compound & system & theory & remark & result \\
\hline
amorphous mixed oxide of indium, gallium and zinc in the atomic proportions 1:3:6 & O atom (bonded to 2 In and 2 Zn at 2.03 to 2.12 Å), defect-free, quenched sample 6 & r²SCAN with semicore states & such values missed their lab check; a learned potential made the glass & quadrupole coupling C_Q of ¹⁷O 2.64 MHz \\
amorphous mixed oxide of indium, gallium and zinc in the atomic proportions 3:2:1 & O atom (bonded to 2 In and 1 Zn; 3.98 Å from the defect) at interstitial H (charge +1; as a hydroxyl; nearest metals Zn at 2.4 Å, Ga at 2.5 Å, Zn at 2.5 Å, In at 2.9 Å and In at 3.1 Å) & HSE06 on r²SCAN geometries & such values missed their lab check; a learned potential made the glass & quadrupole coupling C_Q of ¹⁷O 4.61 MHz \\
amorphous In-Zn oxide (In:Zn = 2:1) & O atom (bonded to 3 In and 1 Zn at 1.92 to 2.26 Å), defect-free, quenched sample 5 & LAK on r²SCAN geometries & such values missed their lab check; a learned potential made the glass & quadrupole coupling C_Q of ¹⁷O -1.69 MHz \\
amorphous In-Ga-Zn oxide (In:Ga:Zn = 10:1:1) & O atom (bonded to 3 In and 1 Zn; 3.21 Å from the defect) at an O vacancy (charge 0; the missing O was bonded to 3 In and 1 Zn; nearest metals In at 2.1 Å, In at 2.1 Å, Zn at 2.6 Å, In at 2.9 Å and Zn at 3.7 Å) & r2SCAN meta-GGA & such values missed their lab check; a learned potential made the glass & quadrupole coupling C_Q of ¹⁷O 3.25 MHz; field-gradient asymmetry η 0.33 \\
amorphous In-Ga-Zn oxide (In:Ga:Zn = 2:3:1) & O atom (bonded to 1 In and 2 Ga at 1.83 to 2.06 Å), defect-free, quenched sample 3 & LAK on r²SCAN geometries & such values missed their lab check; a learned potential made the glass & quadrupole coupling C_Q of ¹⁷O 4.92 MHz \\
amorphous mixed oxide of indium, gallium and zinc in the atomic proportions 1:4:1 & O atom (neighbours Ga at 1.80 Å (which has 4 O), Zn at 1.89 Å (4 O), Zn at 1.95 Å (3 O); 2.41 Å from the defect) at an O vacancy holding one H (charge +1; as H on metal; the missing O was bonded to 1 In, 1 Ga and 1 Zn; nearest metals Ga at 2.1 Å, Zn at 2.1 Å, In at 2.7 Å, Ga at 2.7 Å and Zn at 3.1 Å) & LAK on r²SCAN geometries & such values missed their lab check; a learned potential made the glass; the sign means little, as η is near 1 & quadrupole coupling C_Q of ¹⁷O 3.87 MHz; field-gradient asymmetry η 0.93 \\
amorphous Ga-Zn oxide (Ga:Zn = 1:1) & O atom (bonded to 2 Ga and 1 Zn; 3.69 Å from the defect) at interstitial H (charge +1; as a hydroxyl; nearest metals Ga at 2.4 Å, Zn at 2.4 Å, Ga at 2.7 Å, Ga at 2.7 Å and Zn at 2.9 Å) & r2SCAN meta-GGA & such values missed their lab check; a learned potential made the glass; includes a lasting rearrangement of the glass & quadrupole coupling C_Q of ¹⁷O 5.77 MHz; field-gradient asymmetry η 0.43 \\
amorphous Ga-Zn oxide (Ga:Zn = 5:1) & O atom (bonded to 3 Ga; 3.74 Å from the defect) at interstitial H (charge -1; as a hydroxyl; nearest metals Ga at 2.3 Å, Ga at 2.4 Å, Ga at 2.4 Å, Zn at 2.7 Å and Ga at 3.1 Å) & LAK on r²SCAN geometries & such values missed their lab check; a learned potential made the glass; metals trap two of the electrons; includes a lasting rearrangement of the glass & quadrupole coupling C_Q of ¹⁷O 5.89 MHz \\
amorphous Ga-Zn-O with Ga:Zn = 2:1 & O atom (bonded to 2 Ga and 2 Zn; 3.98 Å from the defect) at an O vacancy with two H 3.4 and 5.8 Å away (charge +2; as one H on metal and a hydroxyl; the missing O was bonded to 2 Ga and 1 Zn; the metals nearest to the vacant site are Ga at 1.7 Å, Ga at 2.0 Å, Zn at 2.2 Å, Ga at 3.3 Å and Zn at 3.4 Å) & HSE06 on r²SCAN geometries & such values missed their lab check; a learned potential made the glass; includes a lasting rearrangement of the glass & quadrupole coupling C_Q of ¹⁷O -2.95 MHz \\
amorphous In-Ga-O with In:Ga = 1:1 & O atom (bonded to 3 In and 1 Ga; to 2 In and 1 Ga without the defect; 3.33 Å from the defect) at an O vacancy holding one H (charge -1; as H on metal; the missing O was bonded to 2 In and 1 Ga; nearest metals Ga at 1.5 Å, In at 1.8 Å, In at 2.3 Å, Ga at 3.0 Å and Ga at 3.3 Å) & r2SCAN meta-GGA & such values missed their lab check; a learned potential made the glass; it may ionize in a larger cell; metals trap two of the electrons, and in HSE06 such forms are almost never as stable as charge +1 & quadrupole coupling C_Q of ¹⁷O 3.91 MHz; field-gradient asymmetry η 0.54 \\
amorphous In-Zn-O with In:Zn = 1:2 & O atom (bonded to 4 Zn; 3.57 Å from the defect) at interstitial H (charge -1; as a hydroxyl; nearest metals Zn at 2.7 Å, In at 2.7 Å, Zn at 2.8 Å, Zn at 3.1 Å and Zn at 3.1 Å) & HSE06 on r²SCAN geometries & such values missed their lab check; a learned potential made the glass; it may ionize in a larger cell; metals trap two of the electrons, and in HSE06 such forms are almost never as stable as charge +1; includes a lasting rearrangement of the glass; the sign means little, as η is near 1 & quadrupole coupling C_Q of ¹⁷O -2.70 MHz \\
amorphous mixed oxide of indium, gallium and zinc in the atomic proportions 1:2:1 & O atom (bonded to 2 In, 1 Ga and 1 Zn; 3.49 Å from the defect) at interstitial H (charge -1; as a hydroxyl; nearest metals In at 2.5 Å, Zn at 2.6 Å, In at 2.7 Å, In at 2.7 Å and Zn at 2.8 Å) & r2SCAN meta-GGA & such values missed their lab check; a learned potential made the glass; it may ionize in a larger cell; metals trap two of the electrons, and in HSE06 such forms are almost never as stable as charge +1; includes a lasting rearrangement of the glass; the sign means little, as η is near 1 & quadrupole coupling C_Q of ¹⁷O 2.62 MHz; field-gradient asymmetry η 0.99 \\
amorphous In-Zn-O with In:Zn = 1:1 & O atom (bonded to 2 In and 1 Zn at 1.89 to 2.12 Å), defect-free, quenched sample 6 & LAK on r²SCAN geometries & such values missed their lab check; a learned potential made the glass & quadrupole coupling C_Q of ¹⁷O 3.80 MHz \\
amorphous Ga-Zn-O with Ga:Zn = 1:2 & O atom (of a hydroxyl; neighbours Zn at 2.00 Å (which has 4 O), Zn at 2.06 Å (4 O), Ga at 2.12 Å (3 O); H at 0.996 Å; 1.0 Å from the defect) at interstitial H (charge -1; as a hydroxyl; nearest metals Zn at 2.5 Å, Ga at 2.5 Å, Zn at 2.6 Å, Ga at 2.7 Å and Zn at 2.8 Å) & HSE06 on r²SCAN geometries & such values missed their lab check; a learned potential made the glass; it may ionize in a larger cell; metals trap two of the electrons, and in HSE06 such forms are almost never as stable as charge +1 & quadrupole coupling C_Q of ¹⁷O -4.04 MHz; field-gradient asymmetry η 0.38 \\
amorphous InGaZnO4 of low density (5.53 g/cm³) & O atom (bonded to 2 In and 1 Ga; 3.53 Å from the defect) at an O vacancy holding one H (charge -1; as H on metal; the missing O was bonded to 3 In and 1 Zn; nearest metals Zn at 2.1 Å, In at 2.3 Å, In at 2.5 Å, In at 2.5 Å and In at 2.8 Å) & HSE06 on r²SCAN geometries & such values missed their lab check; a learned potential made the glass; it may ionize in a larger cell; metals trap two of the electrons, and in HSE06 such forms are almost never as stable as charge +1 & quadrupole coupling C_Q of ¹⁷O 4.83 MHz \\
amorphous In-Zn-O with In:Zn = 5:1 & O atom (bonded to 2 In and 2 Zn at 2.02 to 2.36 Å), defect-free, quenched sample 6 & r²SCAN with semicore states & such values missed their lab check; a learned potential made the glass; the sign means little, as η is near 1 & quadrupole coupling C_Q of ¹⁷O 3.18 MHz \\
amorphous mixed oxide of indium, gallium and zinc in the atomic proportions 3:1:1 & O atom (bonded to 3 In and 1 Ga; 3.48 Å from the defect) at an O vacancy with one H 2.8 Å away (charge -1; as H on metal; the missing O was bonded to 3 In and 1 Ga; the metals nearest to the vacant site are Ga at 1.4 Å, In at 2.0 Å, In at 2.5 Å, In at 3.6 Å and Ga at 3.9 Å) & r2SCAN meta-GGA & such values missed their lab check; a learned potential made the glass; metals trap two of the electrons, and in HSE06 such forms are almost never as stable as charge +1 & quadrupole coupling C_Q of ¹⁷O 1.99 MHz; field-gradient asymmetry η 0.62 \\
amorphous In-Ga-O with In:Ga = 1:2 & O atom (bonded to 2 In and 1 Ga at 1.91 to 2.23 Å), defect-free, quenched sample 7 & r²SCAN with semicore states & such values missed their lab check; a learned potential made the glass & quadrupole coupling C_Q of ¹⁷O -2.65 MHz \\
amorphous In-Ga oxide (In:Ga = 3:1) & O atom (bonded to 3 In and 1 Ga; 2.86 Å from the defect) at an O vacancy holding one H (charge +1; as H on metal; the missing O was bonded to 4 In; nearest metals In at 2.2 Å, In at 2.4 Å, In at 2.6 Å, In at 2.7 Å and Ga at 2.9 Å) & r2SCAN meta-GGA & such values missed their lab check; a learned potential made the glass & quadrupole coupling C_Q of ¹⁷O 3.49 MHz; field-gradient asymmetry η 0.45 \\
amorphous In-Ga-O with In:Ga = 1:5 & O atom (bonded to 1 In and 3 Ga; to 1 In and 2 Ga without the defect; 3.21 Å from the defect) at an O vacancy (charge +2; the missing O was bonded to 3 Ga; nearest metals Ga at 1.6 Å, Ga at 2.4 Å, Ga at 3.1 Å, In at 3.3 Å and Ga at 3.6 Å) & LAK on r²SCAN geometries & such values missed their lab check; a learned potential made the glass; includes a lasting rearrangement of the glass & quadrupole coupling C_Q of ¹⁷O 2.45 MHz \\
amorphous In-Ga oxide (In:Ga = 2:1) & O atom (bonded to 3 In and 1 Ga; to 3 In without the defect; 3.74 Å from the defect) at an O vacancy holding one H (charge +1; as H on metal; the missing O was bonded to 2 In and 2 Ga; nearest metals In at 1.9 Å, Ga at 2.0 Å, In at 2.1 Å, Ga at 2.9 Å and Ga at 3.6 Å) & LAK on r²SCAN geometries & such values missed their lab check; a learned potential made the glass; includes a lasting rearrangement of the glass & quadrupole coupling C_Q of ¹⁷O 1.51 MHz \\